Computed values

Sr2CaInC (P4/mmm) by DFT-HSE06 → lowest optical phonon at the zone centre (negative if imaginary) 50.12 cm⁻¹